DFT results

[r2SCAN] RhNbP in Pnma (remark: has imaginary modes): largest imaginary phonon frequency = -39 cm^-1, highest lattice vibrational frequency = 394 cm^-1
[r2SCAN] CaVAsO6 in P-31c (remark: has imaginary modes): largest imaginary phonon frequency = -76 cm^-1, highest lattice vibrational frequency = 748 cm^-1, highest zone-centre LO frequency = 745 cm^-1
[r2SCAN] NbGaSr2O6 in Fm-3m (remark: has imaginary modes): largest imaginary phonon frequency = -95 cm^-1, highest lattice vibrational frequency = 851 cm^-1
[r2SCAN] Ta2Ba4O9 in P-3c1 (remark: has imaginary modes): largest imaginary phonon frequency = -46 cm^-1, highest lattice vibrational frequency = 747 cm^-1
[r2SCAN] CaTiWO6 in P-31c (remark: has imaginary modes): largest imaginary phonon frequency = -115 cm^-1, highest lattice vibrational frequency = 814 cm^-1
[r2SCAN] TaNaN2 in R-3m (remark: has imaginary modes): largest imaginary phonon frequency = -55 cm^-1, highest lattice vibrational frequency = 719 cm^-1
[r2SCAN] CaBa2F8 in C2/m (remark: has imaginary modes): largest imaginary phonon frequency = -128 cm^-1
[r²SCAN+rVV10] MgSb4Se7 in C2/m (remark: has imaginary modes): largest imaginary phonon frequency = -40 cm^-1, highest lattice vibrational frequency = 298 cm^-1, highest zone-centre LO frequency = 298 cm^-1
[r2SCAN] MnBaS3 in P6_3/mmc (remark: has imaginary modes): largest imaginary phonon frequency = -37 cm^-1
[r²SCAN+U] Mo3Ba6O14 in P3 (remark: has imaginary modes): largest imaginary phonon frequency = -64 cm^-1, highest lattice vibrational frequency = 907 cm^-1
[r2SCAN] Ir2YB2 in Fddd (remark: has imaginary modes): largest imaginary phonon frequency = -10 cm^-1, highest lattice vibrational frequency = 837 cm^-1
[r2SCAN] Pd4SrF12 in Im-3 (remark: has imaginary modes): largest imaginary phonon frequency = -507 cm^-1